- HgVAsO6 [P3, no. 143], no spin: r2SCAN+rVV10 volume per atom 11 Å³/atom
- Pd2ZnAl [Fm-3m]: r2SCAN, for the best-conducting or the mean polarisation first plasmon energy Ep (best-conducting or mean polarisation) 15.64 eV
- Cu2CoRhO4 [P-3m1], temperature: 300: Boltzmann equation in r2SCAN orientationally averaged κ_lat at room temperature from r2SCAN 65.0 W m-1 K-1, minimum principal component of κph(300 K) from the BTE at the r²SCAN level 61.37 W m-1 K-1, ratio of largest to smallest principal lattice thermal conductivity at room temperature from the phonon Boltzmann equation at the r²SCAN level 1.09, average frequency-normalised phonon linewidth at room temperature (Boltzmann transport, r2SCAN) 1.0 %, coherence fraction κC/(κP + κC) at room temperature from r2SCAN BTE calculations 0.0 %
- HfRh2Be [Fm-3m, no. 225]: r²SCAN crystallographic density Dx 11.55 g cm⁻³, total DOS at the Fermi energy 0.098 per eV per atom